Al8SbAs7 [F-43m], interstitial H atom (H_i), an ordered alloy
functional: HSE06 hybrid DFT
distance from the H atom to its nearest neighbour, As (charge +1): 1.57 Å
distance from the H atom to its nearest neighbour, Al (charge -1): 1.88 Å